Calculated properties

monoclinic Ga$_2$O$_3$, nitrogen interstitial, net spin 0 μB at charge +3 and 1 μB at charge +2, in a metastable form at charge +3; HISS + one-dimensional multiphonon theory with HSE06 coupling (remark: the same atoms are lower as another defect; other routes probably dominate; depends on where the coupling is taken; such values missed their lab check badly, and real capture can be far faster); direct non-radiative multiphonon capture cross-section for electrons at 300 K, defect initially in charge state +3: 1.1e-19 cm²
Si, technetium interstitial, net spin 1 μB at charge 0 and 2 μB at charge -1; DD-r2SCAN + one-dimensional multiphonon theory with HSE06 coupling (remark: other routes probably dominate; such values missed their lab check badly, and real capture can be far faster); direct non-radiative multiphonon capture cross-section for electrons at 300 K, defect initially in charge state 0: 6.7e-21 cm²
monoclinic HfO2 in P21/c, interstitial Hf, net spin 0 μB at charge +2 and 1 μB at charge +1; r2SCAN + one-dimensional multiphonon theory with HSE06 coupling (remark: a lower electronic state was found; from an extrapolated curve; near or past the s-wave limit, so it only shows fast capture; such values missed their lab check badly, and real capture can be far faster); direct non-radiative multiphonon capture cross-section for electrons at 300 K, defect initially in charge state +2: 1.9e-13 cm²
4H-SiC in P63mc, interstitial C, net spin 2 μB at charge 0 and 1 μB at charge -1, in a metastable form at charge 0; HSE06 + one-dimensional multiphonon theory (remark: from an extrapolated curve; other routes probably dominate; such values missed their lab check badly, and real capture can be far faster); direct MPE hole capture cross section at 300 K (initial charge -1): 6.8e-21 cm²; direct MPE hole capture cross section at 150 K (initial charge -1): 7.4e-21 cm²; direct MPE hole capture cross section at 450 K (initial charge -1): 1.1e-20 cm²; nonradiative hole capture coefficient at 300 K, direct multiphonon emission, for a centre initially in charge state -1: 6.2e-14 cm³/s; thermal activation energy of σ$_p$ near 300 K, hole capture by the defect in charge state -1: 0.02 eV
hafnon (HfSiO$_4$), vacant oxygen site, net spin 1 μB at charge -1 and 0 μB at charge -2; DD-r2SCAN + one-dimensional multiphonon theory with HSE06 coupling (remark: one charge is never the lowest (negative U); the spin is unsure; a lower electronic state was found; the repulsion is overstated; such values missed their lab check badly, and real capture can be far faster); direct non-radiative multiphonon capture cross-section for electrons at 300 K, defect initially in charge state -1: 5.2e-19 cm²
β-Si$_3$N$_4$ in P6$_3$/m, hydrogen interstitial neighboring a phosphorus substitutional on silicon, net spin 1 μB at charge -1 and 0 μB at charge -2; HISS + one-dimensional multiphonon theory with HSE06 coupling (remark: it has rearranged away from the named sites; one charge is never the lowest (negative U); such values missed their lab check badly, and real capture can be far faster); direct non-radiative multiphonon capture cross-section for electrons at 300 K, defect initially in charge state -1: 5.2e-19 cm²
zinc-blende Si$_{0.5}$Ge$_{0.5}$, cadmium substitutional on silicon, an ordered alloy, net spin 1 μB at charge -1 and 0 μB at charge -2; r2SCAN + one-dimensional multiphonon theory with HSE06 coupling (remark: less sure for a partly filled level; the carrier changes its orbital on the way; other routes probably dominate; such values missed their lab check badly, and real capture can be far faster); direct non-radiative multiphonon capture cross-section for electrons at 300 K, defect initially in charge state -1: 1.2e-20 cm²
corundum (Al$_2$O$_3$), rhodium interstitial, net spin 1 μB at charge +2 and 2 μB at charge +1; HSE06 + one-dimensional multiphonon theory (remark: the carrier changes its orbital on the way; from an extrapolated curve; other routes probably dominate; depends on where the coupling is taken; such values missed their lab check badly, and real capture can be far faster); direct non-radiative multiphonon capture cross-section for electrons at 300 K, defect initially in charge state +2: 1.7e-24 cm²; direct non-radiative multiphonon capture cross-section for electrons at 150 K, defect initially in charge state +2: 1.4e-24 cm²; direct non-radiative multiphonon capture cross-section for electrons at 450 K, defect initially in charge state +2: 4.8e-24 cm²; direct multiphonon electron capture coefficient at 300 K for the defect in charge state +2: 3.2e-17 cm³/s; local Arrhenius activation energy of the electron-capture cross-section σ$_n$ at about 300 K, trap charge +2 before capture: 0.04 eV
bixbyite In$_2$O$_3$ in Ia$\bar{3}$, molybdenum substitutional on indium, on the In site with 6 O neighbours at a mean 2.19 Å, net spin 1 μB at charge +2 and 2 μB at charge +1, in a metastable form at charge +2; DD-r2SCAN + one-dimensional multiphonon theory with HSE06 coupling (remark: from an extrapolated curve; other routes probably dominate; such values missed their lab check badly, and real capture can be far faster); direct non-radiative multiphonon capture cross-section for electrons at 300 K, defect initially in charge state +2: 8.9e-15 cm²
InGaZnO$_4$ in P2/m, hydrogen interstitial neighboring a vacant zinc site, with its cations ordered, net spin 1 μB at charge +2 and 0 μB at charge +1; HISS + one-dimensional multiphonon theory with HSE06 coupling (remark: the carrier changes its orbital on the way; other routes probably dominate; depends on where the coupling is taken; such values missed their lab check badly, and real capture can be far faster); direct non-radiative multiphonon capture cross-section for electrons at 300 K, defect initially in charge state +2: 1.5e-21 cm²
CuAu-I ordered In$_{0.5}$Ga$_{0.5}$As, platinum substitutional on gallium, net spin 1 μB at charge 0 and 0 μB at charge -1; DD-r2SCAN + one-dimensional multiphonon theory with HSE06 coupling (remark: from an extrapolated curve; other routes probably dominate; such values missed their lab check badly, and real capture can be far faster); direct MPE hole capture cross section at 300 K (initial charge -1): 3.6e-17 cm²
alpha-quartz SiO$_2$ in P3$_2$21, platinum interstitial, net spin 1 μB at charge -1 and 0 μB at charge -2, in a metastable form at charge -2; DD-r2SCAN + one-dimensional multiphonon theory with HSE06 coupling (remark: one charge is never the lowest (negative U); the repulsion is overstated; such values missed their lab check badly, and real capture can be far faster); direct non-radiative multiphonon capture cross-section for electrons at 300 K, defect initially in charge state -1: 2.1e-18 cm²
A-type La$_2$O$_3$, manganese substitutional on lanthanum, net spin 4 μB at charge 0 and 5 μB at charge -1; r2SCAN + one-dimensional multiphonon theory with HSE06 coupling (remark: the carrier changes its orbital on the way; one vibration describes it poorly; the host also self-traps holes; from an extrapolated curve; near or past the s-wave limit, so it only shows fast capture; depends on where the coupling is taken; such values missed their lab check badly, and real capture can be far faster); direct MPE hole capture cross section at 300 K (initial charge -1): 2.2e-13 cm²
AlN, vacant nitrogen site, net spin 1 μB at charge 0 and 0 μB at charge -1; DD-r2SCAN + one-dimensional multiphonon theory with HSE06 coupling (remark: the spin is unsure; a lower electronic state was found; such values missed their lab check badly, and real capture can be far faster); direct non-radiative multiphonon capture cross-section for electrons at 300 K, defect initially in charge state 0: 2.3e-16 cm²
monoclinic ZrO2 in P21/c, S on O's site, on the O site with 3 Zr neighbours at a mean 2.09 Å, net spin 0 μB at charge +6 and 1 μB at charge +5, in a metastable form at charge +5; HISS + one-dimensional multiphonon theory with HSE06 coupling (remark: it has rearranged away from the named sites; one charge is never the lowest (negative U); an unsure charge correction; from an extrapolated curve; near or past the s-wave limit, so it only shows fast capture; such values missed their lab check badly, and real capture can be far faster); direct non-radiative multiphonon capture cross-section for electrons at 300 K, defect initially in charge state +6: 4.8e-14 cm²
GaAs, ruthenium substitutional on gallium, net spin 0 μB at charge +1 and 1 μB at charge 0; DD-r2SCAN + one-dimensional multiphonon theory with HSE06 coupling (remark: from an extrapolated curve; other routes probably dominate; such values missed their lab check badly, and real capture can be far faster); direct non-radiative multiphonon capture cross-section for electrons at 300 K, defect initially in charge state +1: 1.5e-21 cm²
wurtzite GaN in P63mc, As on Ga's site, net spin 1 μB at charge +1 and 0 μB at charge 0; r2SCAN + one-dimensional multiphonon theory with HSE06 coupling (remark: one charge is never the lowest (negative U); one vibration describes it poorly; near or past the s-wave limit, so it only shows fast capture; such values missed their lab check badly, and real capture can be far faster); direct non-radiative multiphonon capture cross-section for electrons at 300 K, defect initially in charge state +1: 1.3e-13 cm²
ordered Hf$_{0.5}$Zr$_{0.5}$O$_2$ in Pc, cobalt substitutional on hafnium, net spin 4 μB at charge -1 and 3 μB at charge -2; r2SCAN + one-dimensional multiphonon theory with HSE06 coupling (remark: a real capture probably passes through an excited state; the host also self-traps holes; from an extrapolated curve; other routes probably dominate; depends on where the coupling is taken; such values missed their lab check badly, and real capture can be far faster); direct MPE hole capture cross section at 300 K (initial charge -2): 7.1e-15 cm²
ZnO, nitrogen substitutional on oxygen, net spin 2 μB at charge +1 and 1 μB at charge 0; HISS + one-dimensional multiphonon theory with HSE06 coupling (remark: one charge is never the lowest (negative U); near or past the s-wave limit, so it only shows fast capture; such values missed their lab check badly, and real capture can be far faster); direct MPE hole capture cross section at 300 K (initial charge 0): 5.8e-14 cm²